First-principles data

MnRh4In3 (space group Im-3m) by r2SCAN => net magnetic moment μ 0.00 μB/atom
Fe3Ni2 (space group I4/mmm) by PBEsol => average linear CTE at 300 K from full quasi-harmonic PBEsol calculations 11.1 ppm/°C, fraction of the positive expansion contribution compensated by NTE modes (mode Grüneisen parameter γi < 0) at 300 K, calculated with PBEsol 0.00 %
Cu2ZnIn2S5 (space group C2221), temperature: 300 by r2SCAN => phonon thermal conductivity κph in the direction where it is highest, from the Boltzmann equation with r2SCAN at 300 K 7.85 W/m-K, isotopically pure average lattice thermal conductivity at 300 K (r2SCAN, BTE) 7.51 W/m-K, four-phonon (4ph) share of scattering among the phonons responsible for heat transport at 300 K from the Peierls–Boltzmann equation in r2SCAN 17.7 %, phonon MFP at 50% of cumulative κL at 300 K from the Boltzmann transport equation with r2SCAN 184.3 nm, phononic thermal conductivity κph parallel to the crystallographic a axis at 300 K from the BTE at the r2SCAN level 6.97 W/m-K, r2SCAN lattice thermal conductivity κL in the b direction at 300 K from the phonon Boltzmann equation 7.85 W/m-K
Hg2SnGeP4 (space group I-4) by r²SCANh => calculated minimum direct band gap 0.68 eV, calculated band gap in the presence of spin-orbit coupling 0.67 eV, D_calc 6.28 g/cm3, energy above the convex hull of competing phases 10 meV per atom
aluminate sodalite Sr4Al6O12Se by Boltzmann equation in r²SCAN => mean relative phonon linewidth at 300 K (BTE, r2SCAN) 3.71 %
TiNb2O6 (space group P321) by r2SCAN => max. atomic moment 0.57 Bohr magnetons, magnetization 0.23 T, energy of the lowest non-ferromagnetic order relative to the ferromagnetic state 38 meV per magnetic atom
SrCaPt (space group P21/c) by r2SCAN => spectral width of the hyperbolic region 0.00 eV, CIELAB chroma 19, CIE 1976 lightness (L*) 75, a* (redness/greenness) 0.00, b* color value (+ yellow, − blue) 19, minimum principal-axis plasma energy ħω_p,min 2.21 eV
chromium sulfide bromide (space group F-43m) by r2SCAN => enthalpy of formation -1.04 eV per atom
CdAlSbS (space group Pmn21), temperature: 300, bands: hse06, carriers: holes, doping: 19 by AMSET without the carriers' screening of phonons (r²SCAN's bands fitted to HSE06's, with spin-orbit coupling) => μh (AMSET, 300 K) 132 cm²/Vs, μh (AMSET, 300 K, second-best axis) 66 cm²/Vs, polar optical phonon (POP) fraction of intrinsic hole scattering at 300 K 87 %, intrinsic hole–polar-phonon scattering rate at 300 K 35.7 per ps, hole mobility at p = 10¹⁹ cm⁻³ and 300 K (AMSET) 68 cm²/Vs, p-type conductivity at p = 10¹⁹ cm⁻³ and 300 K (AMSET) 110 S/cm
ordered NaIn0.5Al0.5Te2 (space group I-4) by HSEsol => enthalpy of formation -0.74 eV per atom
MoPt (space group Pmma) by r2SCAN => bulk elastic modulus 297 GPa
Hg3GeI2 (space group Cmce) by r²SCAN+rVV10 (remark: without LO-TO splitting) => top zone-centre optical mode 257 cm-1
TiPtZn2 (space group F-43m), (110) surface by r2SCAN => E_surf 1.66 J m⁻²
TiW2Si6 (space group C222) by r²SCAN, with independent particles => k (film, λ = 248 nm) 3.07, 248 nm refractive index (RI) of the film 3.81
MgCdO2 (space group R-3m), start: r²SCAN by GW (G0W0 from r²SCAN) => calculated energy gap 3.41 eV
Hf2In4C5 (space group R-3m), (0001) surface by r2SCAN => work function φ 2.62 eV